DFT results

Sr2CaIrO6 (space group I4/m) by DFT-r2SCAN -> in-plane (ab) hole effective mass 3.2 m₀
PtSbTe (space group Pmn21, #31) by r²SCAN+rVV10 -> volume 24.8 Å^3/atom
Li3Sr2PaSe6 (space group C2/m) by r²SCAN+rVV10 -> average Bader volume of Li 4.2 Å³, average Bader volume of Sr 19.0 Å³, average Bader volume of Pa 19.8 Å³, average Bader volume of Se 39.0 Å³
ScMgPt2 (space group Cmmm, #65) by DFT-r2SCAN -> CIELAB lightness L* 84, CIE 1976 a* coordinate -1, CIELAB b* (+ yellow, − blue) 13, CIELAB chroma C* 13
Ti3PdC (space group Imma) by DFT-r2SCAN -> mean ε2 over 800–2500 nm (interband only, no Drude term) 31
RbEu2I5 (space group P21/c, #14) by r²SCAN+rVV10 -> DOS effective mass m_d* of the conduction band 0.85 m₀, effective density of states in the conduction band at 300 K 2e+19 cm⁻³, energy of the next same-spin conduction band above the lowest conduction band 0.03 eV, spin splitting between the conduction band edges 0.43 eV, valence band DOS mass 36 m₀, effective density of states in the valence band at 300 K 5.4e+21 cm⁻³
Mg3V4(PO4)6 (space group P-1, #2) by r²SCAN+U -> incompressibility 131 GPa
KYCu2O4 (space group P4/mmm, #123) by DFT-HSE06 -> computed band-gap energy 2.42 eV
LaAlSi (space group I41md, #109) by DFT-r2SCAN -> formation energy from the elements -0.74 eV atom⁻¹
Li4MgBr6 (space group Cc, #9) by r²SCAN+rVV10 -> formation energy relative to the convex hull 76 meV atom⁻¹, cohesive energy per atom 3.22 eV atom⁻¹, density ρ 3.07 g cm⁻³
Sc4IrCu2Al (space group R-3m, #166) by DFT-r2SCAN -> unscreened intraband plasma energy 3.66 eV, lowest of the three principal unscreened plasma energies 3.13 eV, lowest plasmon energy ħω_pl 13.28 eV, α_s (opaque sample) 45 %, visible light transmittance of a 10 nm film 31 %, spectral extent of optical hyperbolicity 0.00 eV
SrCoP (space group P4/nmm) by r²SCAN+rVV10 -> EFG tensor eigenvalue V_zz for Sr -4.42 ×10²¹ V/m², EFG asymmetry (Sr) 0.00, abs(C_Q) for Sr 32.6 MHz, Sr NQR frequency ν_NQR (highest line) 5.43 MHz, EFG tensor eigenvalue V_zz for Co -2.21 ×10²¹ V/m², EFG asymmetry (Co) 0.00
GaIrO4 (space group I41md, #109) by DFT-HSE06 -> computed direct gap E_g^dir 1.29 eV
Zr3Au4Ga2 (space group C2/m, #12) by DFT-r2SCAN (remark: metallic, and in good metals electrons carry most of the heat) -> ratio of bulk modulus to shear modulus 2.32, speed of sound (longitudinal) 4.26 km/s, shear wave velocity 2.23 km/s, average sound velocity 2.49 km/s, Debye temperature 282 K, minimum phonon thermal conductivity 0.70 W/(m·K)
ScPd4Zn3 (space group R-3m, #166) by DFT-r2SCAN -> EFG tensor eigenvalue V_zz for Sc 0.07 ×10²¹ V/m², EFG asymmetry (Sc) 0.00, abs(C_Q) for Sc 0.353 MHz, Sc NQR frequency ν_NQR (highest line) 0.076 MHz
C22H34MnN6O12 (space group P-1, #2) by r²SCAN+rVV10 -> elastic stiffness constant C24 5.5 GPa, elastic stiffness constant C25 1.2 GPa, elastic stiffness constant C26 1.4 GPa, elastic stiffness constant C34 0.0 GPa, elastic stiffness constant C35 -3.4 GPa, elastic stiffness constant C36 3.0 GPa